Calculated properties

## am-InGaZnO<sub>4</sub>, O atom (bonded to 2 Ga and 1 Zn; 3.57 Å from the defect) at an O vacancy holding two H (charge +2; as one H on metal and a hydroxyl; the missing O was bonded to 1 Ga and 3 Zn; nearest metals Zn at 1.8 Å, Zn at 1.9 Å, Zn at 2.7 Å, Ga at 3.1 Å and In at 3.4 Å)
r2SCAN results
remark: not checked against measurements; a learned potential made the glass; without the cell's charged background, about 0.2 eV higher per unit of positive charge; with the core hole its sign may differ
initial-state O 1s binding-energy shift (relative to its element's mean in the defect-free film): 0.29 eV
initial-state O 1s binding-energy shift (relative to the same atom without the defect): 0.19 eV